PBE+D3(BJ) run on InSbI6 (R3) finished: volume = 39.4 Å³ per atom
vdW-DF-cx run on SnTe2 (P-3m1) finished: volume = 31.5 Å³ per atom
DFT-PBE run on AlB2P2As (I-4m2) finished: volume = 15.3 Å³ per atom
GFN1-xTB (tight binding) run on GeBi4Te7 (P-3m1), (0001) biaxial strain, ε = -1% finished: volume = 28.7 Å³ per atom